{"compound": "Si", "space_group": "Fd3̄m", "system": "ordered alloy with Al substituting for 1 of 16 Si atoms, Si₁₅Al (F4̄3m), uncharged cell, stretched in the [111] direction with all other strains free to relax", "method": "HSE06 on r2SCAN geometries", "remark": "on a coarse k-mesh that may miss the band edges", "bandgap between the highest occupied and lowest unoccupied states at the maximum of the r2SCAN stress–strain curve (zero if the guest species contributes free carriers) [eV]": 0.00}